Simulation summary

compound	case	method	remark	reaction energy with the products still adsorbed, referenced to the separated reactants [eV]
pristine W(110)	reaction HfCp(NMe2)3 → C11H22HfN3* + H* (by C-H scission; HfCp(NMe2)3 = (cyclopentadienyl)tris(dimethylamido)hafnium) at a full inhibitor layer of aniline (bound by aniline → C6H6N* + ½ H2; 2.0 per nm²), less one molecule per cell,, supercell area of 1.48 nm²	optB88-vdW//r²SCAN+rVV10	not checked against measurements	-3.23